Computed values

monoclinic N2 S3 Sm4 [#12] by r2SCAN + spin-orbit coupling => intrinsic carrier conc. (T = 900 K) 1e+16 cm^-3
monoclinic Cu2 Se1 Sn1 Te3 Zn1 [#8] by r2SCAN + spin-orbit coupling (remark: The undoped crystal's own electrons and holes change the coefficient by 10 μV/K or more up to 10²⁰ per cm³ at 300 K, up to 10²⁰ at 600 K and up to 10²⁰ at 900 K, and the second set's often at heavier doping and lower temperature too. Those values, of which some even have their sign reversed, hang on the overlap, and on giving electrons and holes the same relaxation time. r2SCAN can close a real gap. HSE06 gives these bands a gap of 0.27 eV) => intrinsic carrier conc. (T = 300 K) 2.9e+19 cm^-3, intrinsic carrier conc. (T = 600 K) 4.5e+19 cm^-3, intrinsic carrier conc. (T = 900 K) 7.5e+19 cm^-3
tetragonal Au2 Mg1 O4 [#88] by r2SCAN + spin-orbit coupling => intrinsic carrier conc. (T = 900 K) 1.6e+16 cm^-3
InSbSe3 [Cmc21] by HSE06 + spin-orbit coupling => intrinsic carrier conc. (T = 300 K) 7.8e+13 cm^-3, intrinsic carrier conc. (T = 600 K) 8.2e+16 cm^-3, intrinsic carrier conc. (T = 900 K) 1.3e+18 cm^-3
β-BaCu₂S₂ by HSE06 + spin-orbit coupling => intrinsic carrier conc. (T = 900 K) 2.2e+16 cm^-3
BaZnPb [P63/mmc] by r2SCAN + spin-orbit coupling (remark: The undoped crystal's own electrons and holes change the coefficient by 10 μV/K or more up to 10²⁰ per cm³ at 300 K, up to 10²⁰ at 600 K and up to 10²¹ at 900 K, and the second set's often at heavier doping and lower temperature too. Those values, of which some even have their sign reversed, hang on the overlap, and on giving electrons and holes the same relaxation time. r2SCAN can close a real gap. HSE06 gives these bands no gap) => intrinsic carrier conc. (T = 300 K) 2.3e+20 cm^-3, intrinsic carrier conc. (T = 600 K) 2.7e+20 cm^-3, intrinsic carrier conc. (T = 900 K) 3.4e+20 cm^-3
cubic ordered Hg₀.₁₂₅Cd₀.₈₇₅Te [#216] by HSE06 + spin-orbit coupling => intrinsic carrier conc. (T = 600 K) 6.3e+14 cm^-3, intrinsic carrier conc. (T = 900 K) 3.2e+16 cm^-3
monoclinic Ag1 Cu1 O2 [#12] by HSE06 + spin-orbit coupling => intrinsic carrier conc. (T = 600 K) 1.9e+17 cm^-3, intrinsic carrier conc. (T = 900 K) 4.8e+18 cm^-3